Within harmonic transition-state theory on RPBE//rev-vdW-DF2, the Co(NO)* ⟶ Co* + NO* dissociation on the mixed Al/Co-terminated (110) facet of CoAl (remark: the saddle has no imaginary mode on a rigid slab; may include the slab's own magnetism; an earlier saddle may be higher) is found to have a log10 of the forward rate constant in s⁻¹ (200 °C) of 6.3, a log10 of the forward rate constant in s⁻¹ (300 °C) of 7.3 and a log10 of the forward rate constant in s⁻¹ (400 °C) of 8.0.

Sb_i in amorphous Si2N2O (mean over the most stable site of each cell) was studied in r2SCAN (remark: not checked against measurements; a learned potential made the glass; the guest binds to a flaw of the glass in some cells; inside a band), where its transition level above valence band (+3/+2) equals -0.05 eV.

A W atom (bonded to 6 F, and to 2 Si and Ti of the surface) of intact adsorbed WF6 on bare (001) surface of C54-TiSi2 (surface concentration Γ = 0.64 nm⁻²) was studied in r2SCAN ΔSCF on r2SCAN+rVV10 geometries (remark: not checked against measurements; the thin slab distorts; the surface is metastable, as it has a lower form; at best metastable, as a reacted form is lower; less sure for a transition metal in a compound), where its core-level W 4f7/2 binding-energy shift (relative to W bonded to 6 F in gaseous WF6, after adding the adsorbate-free surface's work function) equals -8.84 eV, its initial-state part of the W 4f7/2 shift (relative to W bonded to 6 F in gaseous WF6, after adding the adsorbate-free surface's work function) equals -4.81 eV and its final-state (screening) part of the W 4f7/2 shift (relative to W bonded to 6 F in gaseous WF6, after adding the adsorbate-free surface's work function) equals -4.03 eV.

Within PBE0-D3(BJ)//ωB97X-D3(BJ), H⁻ formation from gaseous BHF by electron-induced ion-pair dissociation, leaving BF⁺ (remark: not checked against measurements) is found to have a thermochemical threshold energy at 0 K of 12.50 eV.

A Zn atom (neighbours O at 1.92, 1.93 and 2.00 Å; H at 1.67 Å; nearest metal Zn at 2.69 Å; 1.67 Å from the defect) at interstitial H (charge 0; as H on metal; nearest metals Zn at 1.7 Å, Zn at 1.9 Å, Ga at 3.1 Å, Zn at 3.4 Å and Ga at 3.6 Å) in amorphous Ga-Zn oxide (Ga:Zn = 1:1) was studied in HSE06 on r2SCAN geometries (remark: a learned potential made the glass; the structure isn't a minimum in HSE06; the isotropic part lacks core polarization; this form is never the stable one in HSE06), where its isotropic ⁶⁷Zn hyperfine coupling equals 36.8 MHz, its principal ⁶⁷Zn hyperfine value (smallest in size) equals 21.5 MHz, its principal ⁶⁷Zn hyperfine value (middle in size) equals 29.2 MHz and its principal ⁶⁷Zn hyperfine value (largest in size) equals 59.8 MHz.

Within harmonic transition-state theory on rev-vdW-DF2, surface decomposition of SiH2Br2* to SiHBr2* + H* on the Si termination of TaSi2(10-12) (remark: this method missed its lab check on barriers; it probably has a faster way to split) is found to have a log10 of the forward rate constant in s⁻¹ (200 °C) of 13.0, a log10 of the forward rate constant in s⁻¹ (300 °C) of 13.1, a log10 of the forward rate constant in s⁻¹ (400 °C) of 13.1, a log10 of the backward rate constant in s⁻¹ (300 °C, per site at unit coverages) of 9.9 and a log10 of the reaction probability per collision from the gas (300 °C) of 0.0.

Within r2SCAN+rVV10, wurtzite GaN with Ge on 18.8% of the cation sites and compensating vacancies on 6.25% of the cation sites (stress-free, one quasi-random Ga36Ge9N48 cell) is found to have a volume per cation site of 22.41 Å³, a c/a ratio of 1.629 and a mean internal parameter u of 0.3774.

Within r2SCAN+rVV10, the reaction B-C + H2O → B-OH + H-C of one molecule with one B-C bond in non-crystalline SiBCN with 8 atom % H (represented by Si28B24N54C8H10) (at one 1.55 Å bond picked as typical, with the attacked B bonded to 2 N and 1 C, and the leaving C to 2 B and 2 Si at angles of 99°, 111° and 118° to the bond, at the transition state) (remark: the glass is a bond-switching model) is found to have a Bader charge of the attacked B of 2.26 e, a Bader charge of the leaving C of -2.49 e, a Bader charge of the molecule's O of -1.33 e and a Bader charge of the transferred H of 0.38 e.

An O atom (bonded to 3 In and 1 Zn; 3.61 Å from the defect) at interstitial H (charge -1; as a hydroxyl; nearest metals Zn at 2.2 Å, In at 2.6 Å, Zn at 2.9 Å, In at 3.1 Å and In at 3.1 Å) in a-InZnO (In:Zn = 2:1) was studied in LAK on r2SCAN geometries (remark: such values missed their lab check; a learned potential made the glass; the structure isn't a minimum in HSE06; it may ionize in a larger cell; metals trap two of the electrons, and in HSE06 such forms are almost never as stable as charge +1; includes a lasting rearrangement of the glass), where its quadrupole coupling C_Q of ¹⁷O equals 1.45 MHz.

the precursor complex in the gas-phase ligand metathesis of MoO2Br2 with AlH(CH3)2 giving MoH(O)2Br and Al(CH3)2Br (singlet state) was studied in ωB97M-V//ωB97X-D3(BJ) (remark: not checked against measurements), where its enthalpy at 298 K relative to the separated reactants equals -77.7 kJ/mol.

the gas-phase dissociation C2HCl3⁻ → CHClCCl⁻ (as loosely held pieces) + Cl (parent molecule: trichloroethylene) was studied in ωB97M-V//ωB97X-D3(BJ) (remark: not checked against measurements), where its dissociation energy at 0 K equals 1.32 eV.

Within B2GP-PLYP-D3(BJ)//ωB97X-D3(BJ), the gas-phase DEA channel Ni(PF3) + e⁻ → Ni⁻ + PF3 (remark: not checked against measurements; the double hybrid and the other functionals disagree) is found to have a thermochemical threshold energy at 0 K of 1.45 eV.

Within transition-state theory with Eckart tunneling on ωB97M-V//ωB97X-D3(BJ), the gas-phase reaction Si(CH3)3(OCH3) + B(OH)(OSiH3)2 → Si(CH3)3(OB(OSiH3)2) + CH3OH (second reactant: a molecular model of boron's hydroxyl; surface modeled: silica) (remark: not checked against measurements) is found to have a log10 of the reaction probability per collision (100 °C, high-pressure limit) of -21.9, a log10 of the reaction probability per collision (200 °C, high-pressure limit) of -18.8, a log10 of the reaction probability per collision (300 °C, high-pressure limit) of -16.8 and a log10 of the reaction probability per collision (400 °C, high-pressure limit) of -15.3.

VIr3 [Pm-3m] was studied in TASK (remark: not checked against measurements), where its product ρλ of resistivity and mean free path (constant mean free path) equals 10.7 ×10⁻¹⁶ Ω m².

an O-O dimer formed by self-trapped holes (peroxide, defect charge +2) in an amorphous oxide with cation ratio In:Ga:Zn = 1:4:1 (VBM-site average) was studied in HISS (remark: a learned potential made the glass; not checked against measurements, and a related check on crystals missed), where its transition level below conduction band (+2/0) equals 2.51 eV and its transition level above valence band (+2/0) equals 1.38 eV.

Within r2SCAN+rVV10, the reaction Hf(NEtMe)4 → C12H31HfN4* + H* (by C-H scission, with the H going to the surface's N; Hf(NEtMe)4 = tetrakis(ethylmethylamido)hafnium) on clean (100) surface of TiN (1.16 nm² periodic slab model) (remark: crowded by its periodic images) is found to have a Bader charge of the reacting Ti atom at the transition state of 1.81 e, a Bader charge of the reacting N atom at the transition state of -1.71 e, a Bader charge of the reacting C atom at the transition state of -0.07 e and a Bader charge of the reacting H atom at the transition state of 0.35 e.